Calculations on rock-salt CaS [Fm-3m] (ion: Ca, by: vacancy, directions: 3) with r2SCAN (on a learned potential's structures, which DFT didn't relax again where its forces were small, with any size correction from that potential's own relaxations) yield a 3D Ca vacancy migration barrier of 1.86 eV.